DFT results

- C12H16Br2CuN4O2 [P-1]: hybrid DFT (HSE06) calculated band gap 2.70 eV